Computed values

amorphous Ga-Zn-O with Ga:Zn = 2:1, nearest metal to an H on metal at an O vacancy holding one H (charge -1; with two electrons trapped on metals)
functional: r2SCAN ΔSCF
remark: not checked against measurements; a learned potential made the glass; without the cell's charged background, about 0.2 eV higher per unit of positive charge; some sites may ionize in a larger cell; some sites include a lasting rearrangement of the glass
average Ga 2p chemical shift at 20 gallium sites from the mean gallium binding energy in the defect-free film: -0.21 eV
lowest Ga 2p chemical shift from the mean gallium binding energy in the defect-free film (20 sites where the atom is gallium): -0.83 eV
maximum ΔE_B(Ga 2p) over 20 Ga-occupied sites, referenced to the mean for Ga in the defect-free film: 0.48 eV
Ga 2p core-level binding energy shift relative to the Ga average in the defect-free film, averaged over the 11 sites bonded to 3 O and 1 H: -0.18 eV
Ga 2p core-level binding energy shift relative to the Ga average in the defect-free film, averaged over the 9 sites bonded to 4 O and 1 H: -0.25 eV

Co(CO)3(NO) adsorbed on Si-terminated CoSi2(111) precovered with 5.4 I per nm², 1.12 nm² cell
functional: rev-vdW-DF2
longest Co-C bond length in the adsorbate: 1.80 angstrom
adsorbate C–O bond length: 1.15 angstrom
adsorbate Co–N bond length: 1.65 angstrom
adsorbate N–O bond length: 1.16 angstrom

gaseous SnCl3(OSiMe3), name: trichloro(trimethylsiloxo)tin
functional: G0W0@ωB97X-D3(BJ)//ωB97X-D3(BJ)
electron binding energy of occupied level 1, numbered downward from the highest with degenerate levels taken together: 10.9 eV

hydroxylated m-ZrO₂(1̄11) surface bearing 2.3 terminal and 2.3 bridging OH plus 2.3 H₂O per nm², reaction O-H* + InMe3 → O-InMe2* + CH4 (first ligand exchange), slab model with a 1.33 nm² lateral cell
functional: r2SCAN+rVV10
remark: not checked against measurements
net reaction energy including product desorption, from separated reactants to separated products: -2.26 eV
reaction energy from separated reactants to adsorbed products, before desorption: -2.45 eV
desorption energy of the gas-phase product: 0.20 eV

wurtzite GaN, Cd substitutional on Ga neighboring a Fe substitutional on Ga, lowest-energy structure taken separately for each charge
functional: DD-r2SCAN
remark: not checked against measurements
relaxation volume ΔV_rel of the 0 charge state: 8.5 Å³
dE_f/dε for biaxial strain in the (001) plane, tension positive, q = 0: -141 meV/%
strain sensitivity of the defect formation energy under [100] uniaxial tensile stress, signed minimum over orientations (q = 0): -68 meV/%
dE_f/dε for uniaxial stress ∥ [100] (ε > 0 in tension, q = 0, max. over orientations): -10 meV/%

ligand redistribution RhHF₅(g) + BH₃(g) → RhH₂F₄(g) + BH₂F(g)
functional: ωB97X-D3(BJ)
remark: a species has a lower, rearranged form
bond length r(Rh–F) (reactant 1, reacting bond): 1.90 angstrom
Mayer bond order of the first reactant's reacting rhodium–fluorine bond: 0.77
q_Hirshfeld(Rh) in the first reactant: 0.92 e

fluorinated monoclinic HfO2(-111), with 18.3 F per nm², intact adsorbed N2H4, coverage 0.76 per nm²
functional: r2SCAN on r2SCAN+rVV10 geometries
remark: the surface is metastable, as it has a lower form; a bond of the surface opens
ΔE_vac relative to the adsorbate-free surface: -1.01 eV

Si₄O₅N₂ on a Si(001) substrate, Si dangling bond (backed by three Si, a centre of the Pb family) with added O near the interface, Si side of interface 1, d = 0.9 Å
functional: HSE06
remark: one site in one model; the site was built around H, so may be tight; a lower structure may be missing; the passivant also bonds to other atoms; its rebonding leaves an atom further out short of a bond; not checked against measurements
E_bind of O (isolated-atom reference, positive = stable against loss of the atom), same charge +1 with and without the atom: 6.65 eV
E_bind of O (isolated-atom reference, positive = stable against loss of the atom), same charge 0 with and without the atom: 6.29 eV
E_bind of O (isolated-atom reference, positive = stable against loss of the atom), same charge -1 with and without the atom: 6.35 eV
BE relative to gas-phase atomic O (E_F − E_V = 0 in Si, positive = favorable binding): 6.50 eV
binding energy E_b with respect to a free O atom (E_F at Si mid-gap, E_b > 0 if bound): 6.29 eV
binding energy referenced to a single O atom in vacuum (n-type limit with E_F at the Si CBM, positive for exothermic binding): 6.35 eV

SiHCl₃ on OH/H-terminated Ge(100)-(2×1), one of each per dimer, with the OH groups all on one side of the dimer row, coverage 0.78 per nm², reacted: split into SiOHCl3 (with OH from the surface, unbound) and H (on Ge), 1 Si-H bond opened
functional: RPBE-D3//r2SCAN+rVV10
remark: not checked against measurements; other products may be lower
reactive adsorption energy from the gas (negative if exothermic): -1.37 eV

Pt(111) (clean surface), Cl atom (bonded to Si, and to Pt of the surface) of intact adsorbed SiMe3Cl, 0.94 nm⁻² coverage
functional: r2SCAN+rVV10
remark: at best metastable, as a reacted form is lower
r(Cl-Si): 2.14 angstrom
r(Cl_ads–Pt_surf): 2.60 angstrom
height h above the top non-H atom of the adsorbate-free slab: 2.6 angstrom

Ir (Fm-3m), kink in the A step (close-packed, with a square microfacet) on the (111) surface, unreconstructed, from the vicinal (659) surface with kinks 9.5 Å apart and terraces 8.9 Å wide, mean over the Ir atoms with 9 neighbours within 3.25 Å
functional: PBEsol
z − z_bulk (z along the outward normal of the vicinal surface): -0.07 angstrom
average change from bulk in the lengths of bonds to neighboring atoms: -1.1 %
ε_d − E_F (occupied states only): -3.24 eV

w-AlN, Ca substitutional on Al neighboring a H interstitial, charge -1, spin 1/2, about Cs symmetry, nucleus: Al with 4 N at 1.82 to 1.91 Å, 3.91 Å from the atom with the most spin, mean of 2 alike
functional: r2SCAN on HSE06 geometries
remark: this charge is never the stable one; the isotropic part lacks core polarization
²⁷Al isotropic hyperfine coupling constant: 40.8 MHz
b(²⁷Al) = (A_∥ − A_iso)/2: 4.08 MHz

AlH₂Cl on the Al-terminated (100) surface of NiAl
functional: rev-vdW-DF2
remark: this method missed its lab check
chemisorption or physisorption energy (negative if bound): -2.66 eV
energy of formation from Al(s), HCl(g) and H₂(g): -2.84 eV

C on Si's site near the interface of nitrided SiO2 on the polar faces of 4H-SiC, 3.9 Å into the 4H-SiC from interface 2, the C face, (000-1), of 4H-SiC against nitrided SiO2, at a site bonded to 4 C
functional: r2SCAN
remark: one site in one model; shallow levels aren't counted
lowest-energy charge state throughout the 4H-SiC gap: 0.00 e

β-SiC, Co interstitial, defect charge +1, spin magnetic moment 2 μ_B
functional: r2SCAN
nearest-neighbor Co–C distance: 1.82 angstrom
k_stretch(Co–C) for the nearest C: 15.5 eV/Å²
interatomic distance r between Co and its 2nd–4th closest C atoms: 2.03 angstrom
bond-stretching force constant between cobalt and each of its 2nd to 4th closest carbon atoms: 10.1 eV/Å²
distance between Co and its 3 nearest Si neighbours: 2.23 angstrom
k_stretch(Co–Si) for the 3 nearest Si atoms: 7.2 eV/Å²

non-crystalline In₂O₃, one He atom, at one cell's bottleneck, in a ring of 4 In and 4 O atoms, centred 1.41 Å from the nearest atom of the undisturbed glass, closest contact He to In 2.17 Å
functional: PBE0-D3(BJ) on r2SCAN+rVV10 geometries
remark: not checked against measurements; a learned potential made the glass; bonds of the glass change
overall permeation barrier along the optimal minimum-energy path (MEP) through the glass, referenced to the isolated gas species: 1.38 eV
bottleneck energy of the easiest diffusion path through the glass, relative to the most stable site: 1.21 eV

alpha-Al₂O₃, Ge substitutional on Al neighboring an O self-interstitial, charge 0, spin 1/2, about C1 symmetry, nucleus: Ge with 6 O at 1.83 to 2.03 Å, part of the defect, 2.77 Å from the atom with the most spin
functional: r2SCAN on HSE06 geometries
remark: this charge is never the stable one; the isotropic part lacks core polarization
isotropic ⁷³Ge hyperfine constant: 9.30 MHz
uniaxial part (A∥ − A_iso)/2 of the Ge-73 hyperfine tensor: 0.24 MHz

MgZnO₂ (Pmc21) with 3.12% of the O sites occupied by H (1.3×10²¹ cm⁻³), ordered alloy, periodic array of neutral dopants, site beside 2 Mg and 2 Zn, at the undoped r2SCAN lattice, site symmetry m, no spin-orbit coupling
functional: TASK on r2SCAN geometries
remark: not checked against measurements; another form is close in energy, and other methods may prefer it; the mass is rough, as the band is strongly mixed
Fermi-surface band velocity as a fraction of the undoped band's, corrected for folding by the dopant superlattice: 0.72

amorphous In-Zn-O with In:Zn = 1:3, Zn atom (bonded to 4 O; 2.89 Å from the defect) at interstitial H (charge -1; as H on metal; nearest metals Zn at 1.7 Å, In at 1.9 Å, Zn at 2.2 Å, In at 2.5 Å and Zn at 2.9 Å)
functional: HSE06 on r2SCAN geometries
remark: such values missed their lab check; a learned potential made the glass; usually not the lowest form at this charge; the sign means little, as η is near 1
QCC C_Q for Zn-67: -16.2 MHz

bare tetragonal SrTiO3(001), TiO2-ended, ordered monolayer of the thiol C4H10S (R-SH → RS* + H*, R = butyl, H* on a surface anion), 3-molecule cell, 4.95 molecules/nm²
functional: rev-vdW-DF2
remark: this kind of calculation missed its lab check; protons moved, so the layer isn't quite the equation's product
ML thickness (top atom of uncoated substrate to top atom of film, leaving out H): 6.8 angstrom

HfZrO₄ (Pc), Ga substitutional on Hf neighboring an O vacancy, 2Hf+1Zr-coordinated O site (mean 2.11 Å), net spin polarization 0 μB in the +1 charge state and 1 μB in the 0 charge state, +1 state taken in its metastable configuration
functional: HSE06
remark: one charge is never the lowest (negative U); such values missed their lab check
Franck–Condon shift d_FC in charge state +1, from the geometry of charge state 0: 1.46 eV
Huang–Rhys factor for lattice relaxation after the charge-state change 0 → +1, evaluated in charge state +1: 46
ħΩ (charge +1, +1/0 configuration coordinate): 28 meV
Franck–Condon shift d_FC in charge state 0, from the geometry of charge state +1: 1.16 eV
Huang–Rhys factor for lattice relaxation after the charge-state change +1 → 0, evaluated in charge state 0: 39
ħΩ (charge 0, +1/0 configuration coordinate): 25 meV

2D h-BN (one layer), reaction NH3 → NH2* + H* (dissociative adsorption), simulation box cross-sectional area: 1.35 nm2
functional: r2SCAN+rVV10
remark: charges from the smooth valence density
total atomic charge from Bader analysis of the atoms that came from the gas, at the TS: -0.14 e
Bader net charge of the atoms supplied by the gas, with the products adsorbed: -0.24 e

amorphous In-Zn-O with In:Zn = 2:1, O atom (bonded to 4 In and 1 Zn at 2.13 to 2.50 Å), defect-free, melt-quenched sample 4
functional: r2SCAN
remark: such values missed their lab check; a learned potential made the glass
¹⁷O quadrupolar coupling constant C_Q: -1.57 MHz
asymmetry η_Q of the quadrupole coupling tensor: 0.24

amorphous In-Ga-Zn-O (In:Ga:Zn = 5:1:6), In atom (neighbours O at 2.18, 2.19, 2.20, 2.25 and 2.28 Å; H at 2.06 Å; nearest metal Zn at 2.90 Å; 2.06 Å from the defect) at an O vacancy holding one H (charge 0; as H on metal; the missing O was bonded to 2 In and 2 Zn; nearest metals Zn at 1.9 Å, In at 2.0 Å, In at 2.0 Å, Zn at 2.3 Å and Zn at 3.1 Å)
functional: HSE06 on r2SCAN geometries
remark: a learned potential made the glass; it may ionize in a larger cell; this form is never the stable one in HSE06
integrated s spin density within the atom's PAW sphere: 0.006 electrons
n_p↑ − n_p↓ within the atomic PAW sphere: 0.008 electrons
net spin of d character in the atom's projector augmented-wave sphere: 0.003 electrons

zincblende GaAs, B substitutional on Ga neighboring an As vacancy, charge +3, C3v symmetry, local vibrational mode: the 2nd highest of 2
functional: r2SCAN
harm. freq.: 378 cm-1
harmonic vibrational frequency (64-site supercell, single k-point): 379 cm-1
harmonic vibrational frequency with the defect's ¹¹B replaced by ¹⁰B: 395 cm-1

2H-MoS2 (P63/mmc) with Cl on 1.56% of the S sites (5.8×10²⁰ cm⁻³), bulk layered crystal, periodic array of neutral dopants, at the undoped r2SCAN+rVV10 lattice, site symmetry m, no spin-orbit coupling
functional: TASK on r2SCAN+rVV10 geometries
remark: not checked against measurements; another form is close in energy, and other methods may prefer it; one dopant per cell can't show mixed charge states
number of free carriers per dopant atom in the host bands: 0.00

gaseous MoO2(acac)2, name: bis(acetylacetonato)dioxomolybdenum
functional: G0W0@ωB97X-D3(BJ)//ωB97X-D3(BJ)
remark: not checked against measurements
electron binding energy of occupied level 1, numbered downward from the highest with degenerate levels taken together: 9.0 eV
electron binding energy of occupied level 2, numbered downward from the highest with degenerate levels taken together: 10.0 eV
electron binding energy of occupied level 3, numbered downward from the highest with degenerate levels taken together: 10.3 eV
electron binding energy of occupied level 4, numbered downward from the highest with degenerate levels taken together: 11.0 eV
electron binding energy of occupied level 5, numbered downward from the highest with degenerate levels taken together: 11.3 eV
electron binding energy of occupied level 6, numbered downward from the highest with degenerate levels taken together: 11.8 eV

amorphous In-Ga-Zn-O (In:Ga:Zn = 2:1:3), O atom (bonded to 2 In and 1 Ga; to 2 In, 1 Ga and 1 Zn without the defect; 3.03 Å from the defect) at interstitial H (charge -1; as H on metal; nearest metals Zn at 1.6 Å, Zn at 1.7 Å, Ga at 2.5 Å, Zn at 2.5 Å and Ga at 3.0 Å)
functional: LAK on r2SCAN geometries
remark: such values missed their lab check; a learned potential made the glass; usually not the lowest form at this charge; the sign means little, as η is near 1
¹⁷O quadrupolar coupling constant C_Q: -3.98 MHz

Si (Fd-3m), interstitial Zr at the 30° Shockley partial, Burgers vector 1/6⟨112⟩, line along ⟨110⟩, glide plane (111), core structure: glide set, with its core atoms paired along the line, one defect per 15.4 Å of line
functional: HSE06 on r2SCAN geometries
remark: not checked against measurements
ε(+1/0) − E_VBM in the bulk: 0.95 eV
ε(0/-1) − E_VBM in the bulk: 1.07 eV

antipolar Pbca Hf₀.₅Zr₀.₅O₂ co-doped with 3.12% Al on the cation sublattice and 1.56% H on the anion sublattice, no applied stress, one SQS realization with cell contents Zr₁₆Hf₁₅AlO₆₃H
functional: r2SCAN+rVV10
effective coordination number of H: 3.0
mean bond length at H sites: 2.118 angstrom
effective coordination number of O: 3.4
mean bond length at O sites: 2.131 angstrom

polar orthorhombic (Pca21) HfO₂ with Y on 6.25% of the cation sites and Nb on 6.25% of the cation sites, (001) layer under equibiaxial strain of -2%, one Hf₂₈Y₂Nb₂O₆₄ special quasi-random cell, domain-wall-free switching with interchange of spacer and polar sublayers
functional: r2SCAN+rVV10
average volume per cation in the transition-state structure: 32.43 Å³
calculated bandgap energy (at the transition state): 3.6 eV

hydroxylated (101) surface of α-cristobalite SiO₂, 4.9 OH nm⁻², all single silanols, reaction O-AlEt2* + O3 → O-AlEt(CH2CH2-OOOH)* (oxidant's insertion; following O-H* + AlEt3 → O-AlEt2* + C2H6; the grafted Al is bonded to one O and one OH of the surface), slab model with a 1.63 nm² lateral cell
functional: ωB97M-V//r2SCAN+rVV10
remark: not checked against measurements
reaction energy from separated reactants to product: -2.31 eV
E(product, best site found) − E(separated reactants): -2.81 eV